nitrogen substituting for oxygen in amorphous indium gallium zinc oxide (In:Ga:Zn = 3:1:1), at an O site originally bonded to Ga at 1.86 Å, Zn at 2.06 Å, In at 2.34 Å, In at 2.48 Å / HSE06 (remark: a learned potential made the glass; not checked against measurements, and a related check on crystals missed; a single hole may be bound too weakly; one site in one model) / effective correlation energy U: -0.52 eV
a-Al2O3/a-SiO2 interface with a nearby oxygen vacancy, 5.2 Å into the amorphous Al2O3 from interface 1, at a site bonded to 4 Al / HISS (remark: one site in one model; includes a wider rearrangement of the stack; not converged with the cell's size; the same calculation in HSE06 missed its lab check) / effective correlation energy U (charge 0): 1.68 eV
interstitial-type H defect near the boundary of non-crystalline Hf0.5Zr0.5O2 on non-crystalline SiO2, 0.1 Å into the amorphous Hf0.5Zr0.5O2 from interface 1, bonded to 1 O at charge +1, bonded to 1 Hf at charge -1 / TASK (remark: one site in one model; includes a wider rearrangement of the stack; not converged with the cell's size; its depth differs with its charge; the same calculation in HSE06 missed its lab check) / effective correlation energy U (charge 0): -3.50 eV
Ge dangling bond back-bonded to three O atoms near the GeO2/Ge(001) interface, 3.6 Å into the amorphous GeO2 from interface 2 / HSE06 (remark: one site in one model; not converged with the cell's size; this method missed its lab check) / effective correlation energy U (charge 0): 0.57 eV
a-Ga2O3 with interstitial O, at a site where it rests at charge 0 as a peroxide ion, with O bonded to Ga at 1.97 Å, Ga at 2.01 Å, and O bonded to Ga at 1.88 Å, Ga at 2.12 Å / HISS (remark: a learned potential made the glass; not checked against measurements, and a related check on crystals missed; a single hole may be bound too weakly; one site in one model) / effective correlation energy U: -0.90 eV
an interstitial O2 molecule in amorphous In-Ga-Zn oxide (In:Ga:Zn = 1:3:2), at a site beside a void where it rests at charge 0 as a triplet O2 molecule, with O bonded to no metal, and O bonded to no metal / DD-PBE0 (remark: a learned potential made the glass; not checked against measurements, and a related check on crystals missed; one site in one model) / effective correlation energy U: 0.29 eV
a-HfO2/a-InGaZnO4 interface with a nearby oxygen vacancy, 0.7 Å into the amorphous InGaZnO4 from interface 1, at a site bonded to 1 Hf + 1 In + 1 Zn / r2SCAN (remark: one site in one model; a nearby site is lower; a lower state of another sort isn't counted; a lower structure may be missing; the same calculation in HSE06 missed its lab check) / effective correlation energy U (charge +1): -0.41 eV
interstitial H atom near the interface of a Si4O5N2 layer on Si(001), 2.4 Å into the Si from interface 1, bonded to 2 Si at charge +1, bonded to 1 Si at charge -1 / HISS (remark: one site in one model; its depth differs with its charge; the same calculation in HSE06 missed its lab check) / effective correlation energy U (charge 0): -0.26 eV
SiO2 on a Si(001) substrate (model #3), Si dangling bond (backed by three Si, a model of the Pb1 centre) near the interface, 1.1 Å into the Si from interface 1 / HISS (remark: one site in one model; the same calculation in HSE06 failed its lab check) / effective correlation energy U (charge 0): 1.20 eV
O interstitial in low-density amorphous InGaZnO4 (4.75 g/cm³), at a site where it rests at charge 0 as a peroxide ion, with O bonded to Ga at 1.84 Å, and O bonded to Zn at 1.90 Å, In at 2.18 Å / HSE06 (remark: a learned potential made the glass; not checked against measurements, and a related check on crystals missed; a single hole may be bound too weakly; one site in one model) / effective correlation energy U: -0.81 eV
nitrogen substituting for oxygen in amorphous indium gallium zinc oxide (In:Ga:Zn = 4:1:1), at an O site originally bonded to Ga at 2.00 Å, Zn at 2.07 Å, In at 2.27 Å, In at 2.30 Å / HSE06 (relaxed in HSE06) (remark: a learned potential made the glass; not checked against measurements, and a related check on crystals missed; one site in one model; includes a lasting rearrangement of the glass) / effective correlation energy U: -0.65 eV
interstitial O2 in a-InGaZnO with In:Ga:Zn = 3:1:2, at a site beside a void where it rests at charge 0 as a triplet O2 molecule, with O bonded to no metal, and O bonded to no metal / DD-PBE0 (remark: a learned potential made the glass; not checked against measurements, and a related check on crystals missed; one site in one model) / effective correlation energy U: 0.49 eV
O interstitial in amorphous In-Ga-Zn-O (In:Ga:Zn = 5:1:6), at a site where it rests at charge 0 as a peroxide ion, with O bonded to Zn at 2.00 Å, In at 2.18 Å, and O bonded to Zn at 2.05 Å, In at 2.20 Å, In at 2.34 Å / HISS (remark: a learned potential made the glass; not checked against measurements, and a related check on crystals missed; a single hole may be bound too weakly; one site in one model; includes a lasting rearrangement of the glass) / effective correlation energy U: -0.62 eV
Ge dangling bond back-bonded to two Ge and one O near the HfO2/Ge(001) interface, 0.3 Å into the Ge from interface 2, the lower (001) face of Ge against HfO2 / HSE06 (remark: one site in one model; this method failed its lab check on Si and SiC) / effective correlation energy U (charge 0): 0.29 eV
N on O's site in amorphous In-Ga-Zn oxide (In:Ga:Zn = 1:2:1), at an O site originally bonded to Ga at 1.84 Å, Zn at 1.92 Å, In at 2.10 Å / HSE06 (remark: a learned potential made the glass; not checked against measurements, and a related check on crystals missed; a single hole may be bound too weakly; one site in one model; includes a lasting rearrangement of the glass) / effective correlation energy U: 1.08 eV
self-trapped holes (a peroxide at charge +2) in amorphous In-Zn oxide (In:Zn = 5:1), on atoms within a few Å of an O site at the top of the valence band, originally bonded to Zn at 1.97 Å, Zn at 1.98 Å, In at 2.18 Å, Zn at 2.19 Å, In at 2.61 Å / HSE06 (relaxed in HSE06) (remark: a learned potential made the glass; not checked against measurements, and a related check on crystals missed; one site in one model) / effective correlation energy U: -0.50 eV
interstitial H near the interface of Al2O3 on Al0.25Ga0.75N(0001), 5.0 Å into the amorphous Al2O3 from interface 1, the Ga face, (0001), of Al0.25Ga0.75N against Al2O3, bonded to 1 O at charge +1, bonded to 2 Al at charge -1 / HISS (remark: one site in one model; the H stays a proton, with its electrons on the stack's own atoms; its depth differs with its charge; the same calculation in HSE06 missed its lab check) / effective correlation energy U (charge 0): -3.49 eV
peroxide defect (q = +2) formed by hole self-trapping in amorphous Ga-Zn oxide with Ga:Zn = 1:1, on atoms within a few Å of an O site at the top of the valence band, originally bonded to Zn at 1.86 Å, Ga at 1.97 Å, Zn at 2.01 Å, Zn at 2.01 Å / HSE06 (relaxed in HSE06) (remark: a learned potential made the glass; not checked against measurements, and a related check on crystals missed; one site in one model) / effective correlation energy U: -0.44 eV
O interstitial in amorphous In-Zn-O (In:Zn = 1:5), at a site where it rests at charge 0 as a peroxide ion, with O bonded to In at 2.13 Å, In at 2.44 Å, and O bonded to Zn at 1.97 Å, Zn at 2.07 Å, In at 2.22 Å / HSE06 (relaxed in HSE06) (remark: a learned potential made the glass; not checked against measurements, and a related check on crystals missed; one site in one model) / effective correlation energy U: -1.07 eV
O interstitial near the interfaces of HfO2 on SiO2 on Si(001), 1.1 Å into the amorphous SiO2 from interface 1, the upper (001) face of Si against SiO2, bonded to 2 Si at charge 0, bonded to 2 Si at charge -2 / HISS (remark: one site in one model; the defect moves or rebonds away from this site; not converged with the cell's size; its depth differs with its charge; the same calculation in HSE06 missed its lab check) / effective correlation energy U (charge -1): -9.53 eV
a Si vacancy near the interface of SiO2 on 4H-SiC(11-20), 2.2 Å into the 4H-SiC from interface 2, at a site bonded to 4 C / HISS (remark: one site in one model; the defect moves or rebonds away from this site; includes a wider rearrangement of the stack; the same calculation in HSE06 missed its lab check) / effective correlation energy U (charge +1): 1.62 eV / effective correlation energy U (charge 0): -0.60 eV / effective correlation energy U (charge -1): 1.35 eV
N on O's site in amorphous In-Ga-Zn oxide (In:Ga:Zn = 2:1:1), at an O site originally bonded to Zn at 1.99 Å, Zn at 2.02 Å, In at 2.15 Å, In at 2.17 Å / r2SCAN (remark: a learned potential made the glass; not checked against measurements, and a related check on crystals missed; a single hole may be bound too weakly; one site in one model; the holes would rather be in the valence band) / effective correlation energy U: 0.85 eV
an O vacancy near the interface of Al2O3 on cation-terminated In0.5Ga0.5As(001), 4.5 Å into the amorphous Al2O3 from interface 2, the lower cation-terminated (001) face of In0.5Ga0.5As against Al2O3, at a site bonded to 3 Al / HSE06 (remark: one site in one model; a lower structure may be missing; this method missed its lab check) / effective correlation energy U (charge +1): -0.03 eV
H interstitial near the interfaces of ZrO2 on SiO2 on Si(001), 6.5 Å into the Si from interface 1, the upper (001) face of Si against SiO2, bonded to 2 Si at charge +1, bonded to 1 Si at charge -1 / TASK (remark: one site in one model; its depth differs with its charge; the same calculation in HSE06 missed its lab check) / effective correlation energy U (charge 0): -0.10 eV